1. low-density a-InGaZnO<sub>4</sub> model with ρ = 5.24 g·cm⁻³, In atom (neighbours O at 2.06, 2.06, 2.08 and 2.12 Å; nearest metal Zn at 3.17 Å; 3.74 Å from the defect) at an O vacancy (charge +1; the missing O was bonded to 1 In, 1 Ga and 1 Zn; nearest metals Ga at 1.5 Å, Zn at 2.0 Å, In at 2.4 Å, Zn at 3.0 Å and In at 3.6 Å): LAK on r2SCAN geometries (remark: not checked against measurements; a learned potential made the glass; the isotropic part lacks core polarization; this form is never the stable one in HSE06) ¹¹⁵In Fermi contact hyperfine coupling 76.0 MHz, principal value of A(¹¹⁵In) with the smallest magnitude 73.0 MHz, intermediate-magnitude principal value of the ¹¹⁵In hyperfine tensor 73.0 MHz, largest-magnitude principal value of the ¹¹⁵In hyperfine tensor 82.0 MHz